Simulation summary

According to PBEsol, the (11-20) surface of SrIrGaO6 in P312 (7.7 Å film) has a near-Fermi-level density of states (DOS, window half-width ≈ 0.2 eV) of 0.491 states/eV per atom.